Calculated properties

With r2SCAN meta-GGA, we obtain for the (011) surface of CsYMnSe3 (space group Cmcm) a surface energy σ of 0.42 J m⁻².
With r2SCAN meta-GGA, we obtain for the (001) surface of Sc6Te2Se (space group C2/m) a surface energy σ of 0.86 J m⁻².
Calculations on Ag2ZnSnTe4 (space group I-4) with HSE06 hybrid DFT yield a Young's modulus of 43 GPa, a modulus of rigidity of 16 GPa, a modulus of volume elasticity of 41 GPa and a universal anisotropy index of 0.81.
Calculations on the (103) surface of Gd2NiO4 (space group I4/mmm) with r2SCAN+U (remark: perhaps lowered by a distortion) yield a surface energy σ of 0.99 J m⁻².
Calculations on Fe3Ni4Al (space group I4/mmm) with r2SCAN meta-GGA yield a modulus of rigidity of 84 GPa and a Young's modulus of 218 GPa.
Calculations on Ba2OTe (space group P4/nmm, #129) with r2SCAN+rVV10 yield a bulk modulus B of 41 GPa.
Calculations on the (10-1) facet of POBr2F (phosphoryl dibromide fluoride) (space group P21/c, #14) with r2SCAN+rVV10 (remark: perhaps lowered by a distortion) yield a surface energy σ of 0.15 J m⁻².
With r2SCAN+U, we obtain for 6H-MoCr2Ba3O9 an average volume per atom of 13.1 Å3/atom.
Calculations on Gd2Sn2O7 (space group Fd-3m) with r2SCAN meta-GGA yield a max. AM spin splitting of 0.22 eV, a mean altermagnetic band splitting of 0.032 eV and an altermagnetic (AM) stabilisation energy ΔE = min(E_non-AM) − min(EAM) of 0.0 meV per magnetic atom.
Calculations on ordered Ba0.5Sr0.5Al2O4 (space group Imm2, #44) with r2SCAN meta-GGA yield a total magnetic moment per atom of 0.00 μB per atom.
With r2SCAN+U, we obtain for CrBaF7 (space group P21/c, #14) a density of 4.19 g cm⁻³, a decomposition energy (negative if stable) of 16 meV atom⁻¹ and a DOS at the Fermi level of 0.47 per eV per atom.
Calculations on the (301) surface of TcP3 (space group Pnma) with r2SCAN meta-GGA yield a surface energy σ of 1.48 J m⁻².
With r2SCAN meta-GGA, we obtain for BeTi4N2 (space group Cmcm, #63) a density of 4.68 g cm⁻³, a decomposition energy (negative if stable) of -6 meV atom⁻¹, a cohesive energy of the solid of 5.87 eV/atom and a DOS at the Fermi level of 0.37 per eV per atom.
With r2SCAN meta-GGA, we obtain for CaMnSe2 (space group R-3m) a ΔHf of -1.57 eV/atom.
Calculations on VTiO3(01-15) (space group R-3, #148) with r2SCAN meta-GGA yield a surface energy σ of 1.53 J m⁻².
Calculations on GaMg2AgTe4 (space group I-42m, #121) with r2SCAN+rVV10 yield a ΔHf of -0.65 eV/atom.